r²SCAN run on Sb on Ru's site in amorphous Ru72B28, mean over sites (remark: not checked against measurements; a learned potential made the glass; some hops differ from the host atom's; sites were chosen for an easy hop of the host's atom) finished: solute–vacancy binding energy for an adjacent Ru vacancy (positive = attraction) = 0.53 eV
r2SCAN ΔSCF on r2SCAN+rVV10 geometries run on amorphous HfO₂ with a surface fluorine density of 6.7 nm⁻², surface F atom (bonded to 2 Hf, and to Ti of the adsorbate; 1.7 Å below the adsorbate-free surface's top heavy atom) beside intact adsorbed TiCl4, adsorption density 0.84 nm⁻² (remark: its lab check passed, but had no case like this; one small patch, and a learned potential made the glass; the surface is metastable, as it has a lower form; a bond of the surface opens) finished: BE(F 1s) relative to E_vac of the surface prior to adsorption (single-line experimental calibration) = 690.94 eV
HSE06 ΔSCF on r2SCAN+rVV10 geometries run on unpassivated germanium (100) in the p(2×2) tilted-dimer structure, Cl atom (bonded to Ti, and to Ge of the surface) of intact adsorbed TiCl4, adsorption density 0.78 nm⁻² (remark: not checked against measurements) finished: Cl 2p3/2 XPS chemical shift referenced to the Cl atom bonded to Ti in the free TiCl₄ molecule = -2.29 eV
PBEsol on r2SCAN+rVV10 geometries run on a shorted capacitor of polar (Pca21) ZrO2 (111) between Ru(0001) electrodes, 6 cation planes thick, hcp Ru strained to fit the film, abrupt single-domain model, polarization counted from cubic fluorite, with 1/2 O added and 1/2 H added for each outermost cation at its top interface, polarized toward the top interface (remark: the same calculation in HSE06 missed its lab check) finished: electron Schottky barrier height with polarization pointing away from the interface = 1.45 eV, electron SBH at the interface on the head side of the polarization vector = 1.98 eV, p-type Schottky barrier with polarisation pointing away from the interface = 2.39 eV, depth of the valence-band maximum below the electrode Fermi level (P toward the interface) = 1.85 eV
HSE06 ΔSCF on r2SCAN geometries run on a-InGaZnO (In:Ga:Zn = 3:1:1), O atom (neighbours In at 2.09 Å (which has 5 O), In at 2.14 Å (5 O), Zn at 2.21 Å (4 O), In at 2.21 Å (5 O); 2.48 Å from the defect) at an O vacancy with one H 2.9 Å away (charge -1; as H on metal; the missing O was bonded to 2 In, 1 Ga and 1 Zn; the metals nearest to the vacant site are Ga at 1.4 Å, In at 2.0 Å, In at 2.2 Å, Zn at 2.4 Å and Ga at 3.2 Å) (remark: not checked against measurements; a learned potential made the glass; the structure isn't a minimum in HSE06; it may ionize in a larger cell; metals trap two of the electrons, and in HSE06 such forms are almost never as stable as charge +1; without the cell's charged background, about 0.2 eV higher per unit of positive charge) finished: O 1s core-level binding energy shift relative to the O average in the defect-free film = -0.30 eV
HISS run on regular As-As bond + O, near the Al₂O₃/In₀.₅Ga₀.₅As(001) interface, As-terminated, 1.2 Å deep in In₀.₅Ga₀.₅As, interface 1, top As-terminated In₀.₅Ga₀.₅As(001)/Al₂O₃ interface (remark: one site in one model; one charge is only metastable; the passivant doesn't stay bonded at the defect; a nearby site is lower; a lower state of another sort isn't counted; includes a wider rearrangement of the stack; the same calculation in HSE06 missed its lab check) finished: ε(0/-1) − E_VBM, In₀.₅Ga₀.₅As = 1.56 eV
r2SCAN with semicore states run on In-Zn-O in the amorphous phase (In:Zn at. ratio 1:3), Zn atom (bonded to 4 O at 1.92 to 2.02 Å) (the higher in coupling of 2 such), non-defective cell, melt-quench realization 6 (remark: such values missed their lab check; a learned potential made the glass; the sign means little, as η is near 1) finished: zinc-67 quadrupolar coupling C_Q = 12.0 MHz
B2GP-PLYP-D3(BJ)//ωB97X-D3(BJ) run on gas-phase dissociative electron attachment e⁻ + CrO2(OEt)2 → CrO(OEt)2 + O⁻ (remark: not checked against measurements; the double hybrid and the other functionals disagree; spin-contaminated) finished: thermodynamic threshold (T = 0 K) = 5.10 eV
r2SCAN on r2SCAN+rVV10 geometries run on (100)-oriented Si₀.₅Ge₀.₅ with a bare surface (tilted dimers, p(2×2) superstructure), reacted Cl2 (split into 2 × Cl (on Si)), adsorption density 0.82 nm⁻² (remark: one random arrangement of the alloy; other products may be lower) finished: vacuum level (VL) shift due to the adsorbate, referenced to the adsorbate-free surface = 0.32 eV
harmonic transition-state theory on rev-vdW-DF2 run on the reaction CHCHCHCHC* → CHCHCHC* + CH* on Si-terminated HfSi(210) (axes b < c < a) (remark: this method missed its lab check on barriers; the barrier may be too low, as DFT didn't follow the whole path) finished: log10 of the forward rate constant in s⁻¹ at 200 °C = 1.9, log10 of the forward rate constant in s⁻¹ at 300 °C = 3.9, log10 of the forward rate constant in s⁻¹ at 400 °C = 5.2, log₁₀(k_−1/s⁻¹), reverse step, per site with θ = 1 for each reacting adsorbate, T = 300 °C = 3.9
r²SCAN run on zinc-blende SeZn, Al at the Zn position adjacent to a Zn monovacancy, most stable geometry for each charge state (remark: not checked against measurements) finished: P_min (q = 0), lowest principal value of the elastic dipole tensor P_ij (P > 0 for expansion) = -6.9 eV, intermediate eigenvalue of the elastic dipole tensor in charge state 0 (positive for lattice expansion) = -3.8 eV, maximum eigenvalue of the elastic dipole tensor P_ij for q = 0 (positive = expansive) = -2.6 eV
RPBE//rev-vdW-DF2 run on the reaction CHC(O)CHCO* → CC(O)CHCO* + H* on Rh(100) finished: activation energy from the adsorbed reactant = 0.53 eV
RPBE//rev-vdW-DF2 run on reaction TaH2(NH2)Cp2* → TaH2Cp2* + NH2* on N-terminated ε-TaN(10-11) (remark: the barrier may be too low, as DFT didn't follow the whole path) finished: activation energy from the adsorbed reactant = 0.57 eV
r2SCAN-D4/SMD//B3LYP-D4 run on aqueous cleavage of the Zn-O bond of Zn(OH)(H2O)2-OIn(OH)2(H2O) (a cluster model of an oxide of In, Ga, Zn or Sn, such as IGZO or ITO) by H2O2 (keeping its O-O bond), 3 added explicit waters, c(etchant) = 1 mol/L, via initial addition of the new group to the metal (remark: this method missed its lab check; includes the metal's uptake of water; the metal may hold too few waters; forms with a further bridge, which can be much lower, were left out) finished: G_rel of the product complex (25 °C, reference: infinitely separated reactants) = -15.9 kJ/mol
ωB97M-V/SMD//B3LYP-D4 run on second intermediate in the aqueous cleavage of the Si-O bond of Si(OH)F2-OH by water, 3 further explicit waters, in pure water, associative path; at this point: adduct finished: Si-O WBO (bond to leaving group) = 0.64, q_IAO(central Si) = 1.96 e, charge of the departing O atom in the intrinsic atomic orbital basis = -0.86 e
PBEsol on rescaled r2SCAN geometries run on Al3Ir [P63/mmc], free-standing 1.93 nm thick (0001) film, 15 atomic layers, both faces Al-terminated and cut 1.32 Å above the next Al/Ir layer, 300 K, current along [11-20] (remark: not checked against measurements) finished: Sharvin conductance per unit width = 8.81 G₀/nm, specific ballistic conductance G_b/A = 0.353 ×10¹⁵ S/m², ballistic conductance per area normalized to the bulk value = 1.32, (σ/τ)/(σ/τ)_bulk at equal constant τ = 1.37, majority-spin ballistic conductance fraction G_maj/(G_maj + G_min) = 61 %
r2SCAN with semicore states run on amorphous In-Ga-Zn oxide (In:Ga:Zn = 2:3:1), O atom (bonded to 3 In and 1 Ga at 1.90 to 2.34 Å), defect-free, quenched sample 3 (remark: such values missed their lab check; a learned potential made the glass) finished: C_Q (e²qQ/h) of ¹⁷O = 2.56 MHz
HISS run on Si dangling bond (backed by one Ge, one O and one Si) near the interface of HfO₂/SiO₂ on Si₀.₅Ge₀.₅(001) strained to Si, 0.7 Å into the Si0.5Ge0.5 from interface 1, the upper (001) face of Si0.5Ge0.5 against SiO2, total charge 0, reaction: among the atoms of Si• + H2S, a step that breaks Ge-Si, Hf-S and S-H and forms Si-H and Si-S (remark: one path at one site in one model; not checked against measurements) finished: E_IS relative to neutral DB + H₂S(g) = -0.84 eV, energy of the reaction-path end point relative to the neutral dangling bond and H₂S at infinite separation = -0.64 eV
HSE06-D3(BJ)//r2SCAN+rVV10 with a ωB97M-V cluster correction run on (101) α-cristobalite SiO₂ bearing 4.9 NH₂ groups per nm², etch step (*O)SiF3 + HF(g) + H2O(g) → *OH + H2O(g) + SiF4(g) (HF breaking the last Si-O back bond, with H2O as the proton's relay; once the site has reacted with 2 HF), supercell cross-section 1.63 nm² (remark: not checked against measurements; a better way to the gas may need less; the surface is metastable, as it has a lower form) finished: desorption energy E_des of both gas-phase products = 0.86 eV
rev-vdW-DF2 run on Pt(CH₂CHCH₂)₂* ⟶ Pt(CH₂CHCH₂)(CH₂CHCH)* + H* on a 5.7 nm⁻² Cl-precovered, Si-terminated PtSi(011) surface (b < a < c), cell cross-section 1.58 nm^2 (remark: this method missed its lab check on clean surfaces' barriers; the layer rearranges into a higher form than its reference, and a lower one may exist; the barrier may be too low, as DFT didn't follow the whole path) finished: activation energy from the adsorbed reactant = 0.95 eV, E_TS relative to the gas-phase reactant = 0.29 eV, transition-state energy relative to that on the clean surface, both referenced to the gas phase = 3.20 eV
transition-state theory on r2SCAN+rVV10 run on Si₃₂C₁₆O₄₈H₃₂ model of organosilicate glass (SiCOH) in which one bridge in four is CH₂, reaction Si-O + H2S → Si-SH + H-O of one molecule with one Si-O bond, for one representative 1.62 Å Si–O bond, attacked Si coordinated by 4 O, leaving O by 2 Si, Si–O–Si angle 136° (remark: not checked against measurements; the glass is a bond-switching model; may be several orders of magnitude too high; leaves out any barrier to the bond's final parting; no tunnelling or back reaction) finished: decadic logarithm of the rate coefficient in s⁻¹ for a molecule in the site neighbouring the bond at 25 °C = -19.8, lg r at 25 °C (reaction frequency r per bond in s⁻¹, gas uptake equilibrated at 1 bar) = -35.5
r2SCAN+rVV10 run on amorphous Si2N2O, reaction Si-N + HCl → Si-Cl + H-N of one molecule with one Si-N bond, at one 1.87 Å bond picked for a low product, with the attacked Si bonded to 1 O and 3 N, and the leaving N to 3 Si at angles of 89° and 153° to the bond, at the transition state (remark: a learned potential made the glass) finished: partial-Hessian imaginary frequency (remaining host atoms fixed) = 868 cm-1, d(Si–N) between the attacked and leaving atoms = 2.07 Å, interatomic distance from the attacked Si center to the Cl of the reacting molecule = 2.48 Å, separation between the incoming molecule's Cl and the transferred H = 1.49 Å, distance between the leaving-group nitrogen and the transferring hydrogen = 1.58 Å
r2SCAN+rVV10 run on hydrogenated silicon-rich silicon nitride (SRN, a-SiN:H, H atomic fraction 13%) represented by Si₅₂N₅₆H₁₆, reaction Si-N + HBr → Si-Br + H-N of one molecule with one Si-N bond, for one typical Si–N bond of length 1.75 Å, Si bound to 1 H and 3 N, departing N bound to 3 Si, Si–N–Si angles of 108° and 133° to this bond (remark: not checked against measurements; the glass is a bond-switching model) finished: energy of the molecular precursor state relative to the gas-phase molecule plus the empty glass = 1.75 eV
HSE06 run on wurtzite-structure AlN containing 16.7 at.% indium and 16.7 at.% lanthanum relative to total cations, stress-free, Al₃₂In₈La₈N₄₈ SQS supercell, one configuration (remark: this method missed its lab check) finished: calculated bandgap energy (counting any defect levels) = 2.84 eV
LAK on r2SCAN geometries run on Ga-Zn-O in the amorphous phase (Ga:Zn at. ratio 1:5), O atom (bonded to 1 Ga and 3 Zn; 2.81 Å from the defect) at an O vacancy holding one H (charge -1; as H on metal; the missing O was bonded to 1 Ga and 3 Zn; nearest metals Ga at 1.7 Å, Zn at 1.8 Å, Zn at 2.3 Å, Zn at 2.6 Å and Zn at 3.1 Å) (remark: such values missed their lab check; a learned potential made the glass; it may ionize in a larger cell; metals trap two of the electrons, and in HSE06 such forms are almost never as stable as charge +1) finished: C_Q (e²qQ/h) of ¹⁷O = 2.38 MHz
r²SCAN run on a-InGaZnO (In:Ga:Zn = 2:1:1), O atom (bonded to 2 In, 1 Ga and 1 Zn; 2.74 Å from the defect) at an O vacancy holding one H (charge +1; as H on metal; the missing O was bonded to 1 In and 2 Ga; nearest metals Ga at 1.7 Å, Ga at 2.2 Å, In at 2.3 Å, In at 3.0 Å and Zn at 3.4 Å) (remark: not checked against measurements; a learned potential made the glass; without the cell's charged background, about 0.2 eV higher per unit of positive charge; with the core hole its sign may differ) finished: initial-state O 1s core-level shift (CLS) from the mean O binding energy in the defect-free film = 0.55 eV, initial-state O 1s core-level shift (CLS) from the same atom's binding energy in the pristine structure = 0.05 eV
HSE06 on r2SCAN geometries run on a-InGaZnO (In:Ga:Zn = 1:1:4), O atom (bonded to 1 In and 3 Zn; 2.67 Å from the defect) (the higher in coupling of 2 such) at an O vacancy with one H 4.2 Å away (charge -1; as H on metal; the missing O was bonded to 4 Zn; the metals nearest to the vacant site are Zn at 1.5 Å, Zn at 1.7 Å, In at 2.1 Å, Zn at 2.7 Å and Zn at 3.3 Å) (remark: such values missed their lab check; a learned potential made the glass; it may ionize in a larger cell; metals trap two of the electrons, and in HSE06 such forms are almost never as stable as charge +1) finished: C_Q (e²qQ/h) of ¹⁷O = 2.73 MHz
HSE06 on r2SCAN+rVV10 geometries run on La/Ta-codoped HfO₂ in the antipolar Pbca phase, 6.25 cation% La and 6.25 cation% Ta, Hf₂₈La₂Ta₂O₆₄ SQS supercell, one configuration, matched to the polar phase's (001) plane at +2% biaxial strain, own lowest-energy orientation (remark: not checked against measurements) finished: energy difference from the polar Pca2_1 film, E − E_film(Pca2_1) = -8.1 meV per formula unit
optB88-vdW//rev-vdW-DF2 run on surface reaction CH₃CH₂I(ad) → CH₂CH₂I(ad) + H(ad) on ethylbenzene-modified Ru(0001) (1.3 molecules nm⁻²), 1.59 nm² cell, PhEt: ethylbenzene (remark: the same calculation in rev-vdW-DF2 missed its lab check on clean surfaces' barriers; a reactant or product has no intact minimum; further bonds break past the saddle) finished: activation energy from the adsorbed reactant = 0.15 eV
DD-PBE0 on r2SCAN+rVV10 geometries run on perovskite BaTiO₃ with 1 Zn_Ti and 2 Ta_Ti substitutions in 8 formula units, stress-free Cm structure, most stable atomic arrangement found (remark: not checked against measurements) finished: calculated bandgap energy = 3.57 eV
HSE06 on r2SCAN geometries run on GaN [P6₃mc], B on Ga's site at the threading edge (a-type) dislocation, Burgers vector 1/3⟨11-20⟩, line along [0001], glide plane (1-100), core structure: 8 ring, one defect per 10.4 Å of line (remark: the same calculation in r2SCAN missed its lab check in Si) finished: defect–dislocation interaction energy, attraction counted as positive, Fermi energy 0.65 eV above the valence band edge = 3.82 eV, defect–dislocation interaction energy, attraction counted as positive, Fermi energy 2.84 eV above the valence band edge = 3.82 eV
one-shot HSE06 on r2SCAN+rVV10 orbitals and geometries run on isolated ZnO(0001) slab of 7 cation planes built from the P6_3mc wurtzite phase, 2×2 cell, 2 OH⁻ on the positive face and 2 H⁺ on the negative face, 1 Ca substituting Zn per 36 Å² cell, dopants in the outermost cation layer of the negative face (remark: the same calculation in r2SCAN+rVV10 missed its lab check) finished: segregation energy of Ca from the film's middle, negative if favorable = -0.135 eV per Ca